Simulation summary

triclinic Re2S4Cl5 [P1] by r2SCAN+rVV10 → theoretical density 3.962 g cm⁻³, mean nearest-neighbor separation 2.176 Å, lattice parameter a 6.069 Å, length of lattice vector b 6.215 Å, c-axis lattice parameter 7.899 Å, average distance from the S site to the atoms in its nearest-neighbour shell 2.092 Å
tetragonal In2PAs [P-4m2], ε_[001] = -2%, uniaxial by PBE (remark: doubtful: the gap is so narrow that the bands may be crossed or inverted) → theoretical lowest direct band-gap energy E_dir 0.118 eV
tetragonal Bi2ScAlO6 [P4/mmm] by PBEsol → theoretical band gap Eg 0.75 eV
monoclinic TiSiP2I2 [Pm], at 1 gigapascals by r2SCAN+D3(BJ) → mean density of states in a window of roughly ±0.2 eV centred on EF 0.252 states/eV per atom
orthorhombic Ga4PAs3 [Amm2], biaxially strained by -3% in the (001) plane by PBEsol → cell volume per atom 21.2 A^3/atom
orthorhombic TiMoNi2Si2 [Pmc21] by PBEsol → cell volume per atom 12.6 A^3/atom
tetragonal HfZrSi2O8 [I-4], ε_[001] = +2%, uniaxial by PBEsol → ⟨ε⊥⟩ -0.463 %
monoclinic MnFeP2 [Cc] by PET-OMat-S (machine-learned potential) → cell volume per atom 11.7 A^3/atom
trigonal Ti2NbCN2 [P3m1] by PET-OMAD-S (machine-learned potential) → cell volume per atom 9.9 A^3/atom
orthorhombic TiGeO4 [Cmmm], biaxially strained by -0.8% in the (001) plane by B3LYP → theoretical lowest direct band-gap energy E_dir 3.085 eV
tetragonal Sr2NbPbO6 [P4/mmm] by MACE-MPA-0 (machine-learned potential) → frequency of the lowest Γ-point optical mode (negative values denote imaginary frequencies) -213.4 1/cm
hexagonal Ni3TlTe3 [P63/m] by HSE06 → theoretical band gap Eg 0.00 eV